Calculated properties

* beta-silicon carbide, pair made of the carbon vacancy and interstitial hydrogen, 3C polytype, charge 0, spin 1/2, about C2v symmetry, nucleus: C with 4 Si at 1.89 Å, 1.89 Å from the atom with the most spin, mean of 2 alike: PBEsol on HSE06 geometries (remark: another electronic state than HSE06's) isotropic ¹³C hyperfine coupling a 21.1 MHz, axial ¹³C hyperfine coupling b (A∥ = a + 2b) 0.01 MHz, net spin on the atom (in its Voronoi cell) 0.005 electrons